Computed values

crystal	space group	theory	remark	electron effective mass [m_e]
YLuF2Cl4	C2	r²SCAN-L	doubtful	2.28
ScTlGeF6	P312	r2SCAN	doubtful	2.03